Computed values

1. (10-11) Mg2SbN surface in P63/mmc, No. 194: r²SCAN E_surf 0.98 J m⁻²
2. (10-10) Ti6Si2B surface in P-62m, No. 189: GGA-PBEsol E_surf 2.62 J m⁻²
3. (0001) Zr4SiC3 surface in P63/mmc, No. 194: r²SCAN E_surf 2.24 J m⁻²
4. Li2RhIn in F-43m, (111) surface: r²SCAN E_surf 0.88 J m⁻²
5. (10-10) BaSnF6 surface in R-3, No. 148: r²SCAN E_surf 0.37 J m⁻²
6. (102) Mg16Sn7Ge8SiP32 surface in I-4, No. 82: r²SCAN E_surf 0.83 J m⁻²
7. La3Ni6Ga2 in Im-3m, (110) surface, no spin: r²SCAN E_surf 1.00 J m⁻²
8. ZnSb2O6 in P42/mnm, (001) surface: r²SCAN (remark: may be polar) E_surf 2.23 J m⁻²
9. (001) Ti3MoC3 surface in Cmcm, No. 63: r²SCAN E_surf 1.81 J m⁻²
10. (011) BiTa3Nb8O28F4 surface in Cmmm, No. 65: r²SCAN E_surf 1.42 J m⁻²
11. LiGa2AsSe2 in I-4m2, (116) surface: r2SCAN+rVV10 E_surf 0.63 J m⁻²
12. (211) Lu7Bi8HfO32 surface in I4, No. 79: r²SCAN E_surf 1.11 J m⁻²
13. (0001) Li3Mg5PbBi3 surface in R3m, No. 160: r²SCAN (remark: may be polar) E_surf 0.41 J m⁻²
14. (01-12) Na2SO3 surface in P-3, No. 147: r²SCAN E_surf 0.46 J m⁻²
15. (101) CuGaSnS4 surface in I-4, No. 82: r²SCAN E_surf 0.51 J m⁻²
16. (302) CuTeSe surface in P213, No. 198: r2SCAN+rVV10 E_surf 0.43 J m⁻²
17. (011) Cs12MnIr3F28 surface in Immm, No. 71: r²SCAN E_surf 0.26 J m⁻²
18. (0001) K2Ca(SeO3)2 surface in R-3m, No. 166: r2SCAN+rVV10 E_surf 0.36 J m⁻²
19. (312) BaZn11 surface in I41/amd, No. 141: r²SCAN E_surf 1.04 J m⁻²
20. (10-1) Si24OSe47 surface in P1, No. 1: r2SCAN+rVV10 E_surf 0.12 J m⁻²
21. (01-12) Li2HfI6 surface in R-3, No. 148: r2SCAN+D4 E_surf 0.15 J m⁻²
22. La3Ga in Pm-3m, (110) surface: r²SCAN E_surf 0.78 J m⁻²
23. Cd5Te4S in Imm2, (100) surface: r2SCAN+rVV10 E_surf 0.38 J m⁻²
24. (001) In2BiSb surface in I-42d, No. 122: r2SCAN+rVV10 E_surf 0.57 J m⁻²